Calculated properties

We ran hybrid DFT (HSE06) on Mg2Zn4SSe5 in P3m1, trigonal and found that its theoretical max. energy gap near E_F is 2.670 eV and its theoretical E_gap (HOMO-LUMO) is 2.670 eV.
We ran DFT (PBEsol) on K2NaGaI4 (potassium sodium gallium iodide) in P2/m, monoclinic and found that its theoretical max. energy gap near E_F is 2.890 eV and its theoretical E_gap (HOMO-LUMO) is 2.890 eV.
When Bi substituting for Hf in SrPbHf2O6 in Amm2 (1 in 6) is calculated with hybrid DFT (HSE06), the theoretical max. energy gap near E_F is 2.016 eV, the theoretical E_gap (HOMO-LUMO) is 0.845 eV, the cell spin magnetic moment is 1 μB and the maximum site-projected spin moment is 0.174 μB.
We ran hybrid DFT (HSE06) on a neutral Al vacancy in Ta2Ir2AlSb in Fdd2 (24-atom cell) and found that its theoretical max. energy gap near E_F is 0.253 eV and its theoretical E_gap (HOMO-LUMO) is 0.000 eV.